Computed values

Calculations on HfSn₂Se₆ (No. 148) with r2SCAN+D3(BJ) (remark: without LO-TO splitting) yield a top optical phonon of 240 cm⁻¹.
With HSE, we obtain for Ti₂ZnIn (No. 123) (remark: without LO-TO splitting) a top optical phonon of 279 cm⁻¹.
Calculations on CdHfSb (No. 129) with GGA-PBEsol (remark: without LO-TO splitting) yield a top optical phonon of 174 cm⁻¹.
Calculations on In₆PSb₅ (No. 21) with optPBE-vdW (remark: without LO-TO splitting) yield a top optical phonon of 265 cm⁻¹.
Calculations on CdZn3S3Te (P3m1) (-0.75% uniaxial strain along [1-100]) with GGA-PBEsol (remark: without LO-TO splitting) yield a top optical phonon of 332 cm⁻¹.
With r2SCAN+rVV10, we obtain for HfTiSe2Te2 (P3m1) (on the lattice of HfZrSe2Te2) (remark: without LO-TO splitting) a top optical phonon of 264 cm⁻¹.
Calculations on Y2In2Se5S (Cm) with r2SCAN+D3(BJ) (remark: without LO-TO splitting) yield a top optical phonon of 284 cm⁻¹.
Calculations on MnSe₂ (No. 164) (at the lattice parameters of MnS₂) with r2SCAN+rVV10 (remark: without LO-TO splitting) yield a top optical phonon of 326 cm⁻¹.
With MACE-MPA-0 (machine-learned potential), we obtain for Pd₂CuSn₄ (No. 166) (biaxial ε_∥ = +1.6%, (101̄0) plane) (remark: without LO-TO splitting) a top optical phonon of 182 cm⁻¹.
Calculations on SrZnAs (No. 12) with HSE (remark: without LO-TO splitting) yield a top optical phonon of 192 cm⁻¹.
With r²SCAN, we obtain for Lu₂RhNi (No. 123) (remark: without LO-TO splitting) a top optical phonon of 151 cm⁻¹.
Calculations on Co2AlSi2 (P-3m1) (+3% biaxial strain in the (0001) plane, other dimensions held) with r²SCAN (remark: without LO-TO splitting) yield a top optical phonon of 423 cm⁻¹.